First-principles data

Formula	Symmetry	System	Theory	Remark	Result	measured
K₂TeSe₃	#147	-	r2SCAN+rVV10	the crystal is unstable	−ΔE_rxn for O₂ uptake 4.27 eV per molecule	-
LaZn13	Fm-3c	-	r2SCAN+rVV10	-	net magnetic moment μ 0.00 Bohr magnetons per atom	-
Ba2La6O11	R-3m	-	HSE06	-	calculated min. direct gap 4.49 eV	-
double perovskite LiLa₂SbO₆	-	-	HSE06	-	calculated band gap 6.00 eV	-
Co(SO₄)F	#15	-	r2SCAN+U	-	ρ_calc 3.44 g/cm³	-
NaLaAsH	P-6m2	-	PBE	-	calculated band gap 0.82 eV	-
VSeCl	I41md	-	r2SCAN	-	atomic volume 21.9 A^3/atom	-
α-iron(III) oxide-hydroxide	-	gap: HSE06, wavelength: 589, thickness: 500	an independent-particle absorption spectrum (r2SCAN, shifted to HSE06's gap)	-	calculated energy of the absorption threshold above the fundamental gap 0.38 eV; spread in the absorption edge across light polarizations 0.14 eV; absorption coefficient at 589 nm 0.00 per μm; photovoltaic efficiency limit for an absorber thickness of 500 nm 0.6 %; refractive index at a wavelength of 589 nm 2.26; optical birefringence at 589 nm 0.030	refractive index = 2.393 (goethite, at 589 nm), size of the birefringence = 0.14 (goethite, at 589 nm, gamma minus alpha)
sodium tin trifluoride	#161	-	HSE06+D3	-	heat of formation -2.54 eV/atom	-
NaLi₄Cl₅	#12	-	HSE06	-	calculated band gap 7.38 eV	-
RbBeAs	#11	-	r2SCAN+rVV10	-	net magnetic moment μ 0.00 Bohr magnetons per atom	-
gadolinium sesquichloride	#12	-	PBE	-	calculated band gap 0.23 eV	band gap = 0.85 eV (electrical measurements)
La₂SnTe₃	#115	-	PBEsol	-	net magnetic moment μ 0.00 Bohr magnetons per atom	-
Ba₂CuNiO₄	#121	-	PBE	-	atomic volume 15.2 A^3/atom	-
TeSe₃O₈	#6	-	r2SCAN	-	atomic volume 15.0 A^3/atom	-
Ba₃Te₄	#71	-	PBE	-	heat of formation -1.46 eV/atom	-